Computed values

## NF₃ on the bare (111) surface of bixbyite Y₂O₃, coverage 0.52 per nm², intact
r2SCAN+rVV10 results
remark: at best metastable, as a reacted form is lower in r2SCAN+rVV10
length of the shortest adsorbate-to-surface F-Y bond: 2.82 Å
length of the shortest adsorbate-to-surface N-Y bond: 2.83 Å
largest change in F–N bond distance upon adsorption: -0.041 Å